Calculated properties

We ran HSE06 on NiV₂ [Fmmm, #69] and found that its incompressibility is 218 GPa. When Co₃WTi₄ [P4/mmm, #123] is calculated with r2SCAN (remark: without LO-TO splitting), the ω_max(Γ) is 331 cm^-1. We ran PBEsol on Sn₂AgCsO₃ [C2, #5] (remark: without LO-TO splitting) and found that its ω_max(Γ) is 643 cm^-1. We ran r2SCAN+rVV10 on K₂SeSO₅ [P1, #1] (remark: doubtful) and found that its effective mass of electrons is 3.18 m_e. When Cu₂NiFe [I4̄m2, #119] is calculated with EAM (force field) (remark: without LO-TO splitting), the ω_max(Γ) is 286 cm^-1. When ZrAl₂ZnN₄ [Pm, #6] is calculated with r2SCANh, the theoretical minimum direct energy gap is 3.688 eV. When ZrMoHfCN₂ [Cmcm, #63] is calculated with r2SCAN+SOC, the volume is 11.5 A^3/atom. When Hf₂Y₂GeSi [P4mm, #99] is calculated with PET-OMat-S (machine-learned potential), the incompressibility is 84 GPa. We ran r2SCAN on CdMgGe₂P₃As [P1, #1] (+4.5% uniaxial strain along [010]) and found that its static dielectric constant is 12.7. When Zn₂Cd₂Mg₂Se₃S₃ [P1, #1] is calculated with LDA, the volume is 23.0 A^3/atom. When SrCO3 [R3m] is calculated with PBEsol, the incompressibility is 56 GPa. Experiment gives SrCO3 (strontianite, Pnma) a bulk modulus of 58 GPa (isothermal, pressure derivative assumed 4, DAC compression). When Sc₂YS₃ [P3̄m1, #164] is calculated with PBEsol, the volume is 18.1 A^3/atom. We ran B3PW91 on In₃AlSb₄ [P4̄3m, #215] (remark: doubtful: it includes the strain energy of another functional's geometry) and found that its InSb–AlSb mixing energy (F4̄3m endmembers as reference) is 4.646 meV/atom. When ZrKF₅ [Immm, #71] is calculated with HSEsol, the theoretical minimum direct energy gap is 8.237 eV. When Ge₃SeTe₂ [Immm, #71] is calculated with PBEsol, the volume is 24.3 A^3/atom. When Ca₂SSe [R3̄m, #166] (-0.75% uniaxial strain along [0001]) is calculated with PBEsol, the total energy per atom referenced to zero strain is 0.331 meV/atom and the uniaxial stress σ (positive in tension) is -0.576 GPa. When Bi₂CeLi₃ [P3̄m1, #164] (+1.5% biaxial strain in the (10-10) plane, other dimensions held) is calculated with WC, the magnetic moment is 0.17 μB/atom. We ran PBEsol on Fe2CrCSn [P4/mmm] (-3% uniaxial strain along [001]) and found that its lowest optical phonon frequency at Γ (imaginary shown as negative) is 127.6 cm^-1. When Pt₂TiSSe₅ [P3m1, #156] is calculated with rVV10, the c33 is 38.53 GPa, the c44 is 19.30 GPa and the Poisson's ratio from the Hill-averaged bulk and shear moduli is 0.260. We ran PBEsol on La₁₀PN [P2/m, #10] and found that its ΔHf is -0.43 eV/atom. We ran PBEsol on Al₂Pt₂LaSc [P3̄m1, #164] and found that its c33 is 111.0 GPa, its c44 is 8.29 GPa and its Poisson's ratio from the Hill-averaged bulk and shear moduli is 0.399. We ran LDA on Mg5Co [P4/mmm] and found that its ΔHf is 0.07 eV/atom. We ran HSE06 on MgY3C [Pm-3m] (+2% uniaxial strain along [110]) and found that its N(E) within ~0.2 eV of EF is 0.916 states/eV per atom, its total energy per atom referenced to zero strain is 3.518 meV/atom and its uniaxial stress σ (positive in tension) is 2.167 GPa. We ran DD-RSH-CAM on Al₃InSb₂P₂ [P3m1, #156] and found that its theoretical minimum direct energy gap is 0.796 eV.